Calculated properties

With MS-B86bl, we obtain for the (0 1 0) surface of Ag₂HgGeSSe₃ in Cm, no. 8 (16.6 Å film) an ionization energy of 5.72 eV.
Calculations on the (0 0 1) surface of ordered In₀.₅GaAl₀.₅O₃ in C2/c, no. 15 (5.2 Å film) with r2SCAN yield an ionization energy of 7.25 eV.
With rVV10, we obtain for a two-dimensional crystal of BiSbSe₂Te in P2₁/m, no. 11 (1 layer) an ionization energy of 5.86 eV.
With HSE06, we obtain for the (0 1 0) surface of Ca₅MgS₆ in C2/m, no. 12 (11.8 Å film) an ionization energy of 4.98 eV.
Calculations on the (1 0 0) surface of CrSnO₄ in I4̄m2, no. 119 (7.6 Å film) with HSE06 yield an ionization energy of 6.98 eV.
Calculations on the (11-20) surface of CdZn4SeTe4 in R3m (8.6 Å film) with TM yield an ionization energy of 5.38 eV.
Calculations on the (010) surface of PbSnSTe in P21/m (4.3 Å film) with HSE12 yield an ionization energy of 5.21 eV.
With r2SCAN, we obtain for the (0 1 0) surface of trilithium tantalate (Li₃TaO₄) in C2/m, no. 12 (7.6 Å film) an ionization energy of 7.02 eV.
With r2SCAN, we obtain for the (112̄0) surface of potassium hexafluorophosphate (KPF₆) in R3̄, no. 148 (11.0 Å film) an ionization energy of 9.66 eV.
With EV93, we obtain for the (1 0 0) surface of ordered InP₀.₆As₀.₄ in C2, no. 5 (14.1 Å film) an ionization energy of 4.12 eV.
Calculations on the (100) surface of ScAlO3 perovskite in Pnma (7.8 Å film) with HISS yield an ionization energy of 8.11 eV.
With EV93, we obtain for the (100) surface of Sr2Cu2ZnO2Se2 in I4/mmm (8.1 Å film) an ionization energy of 3.34 eV.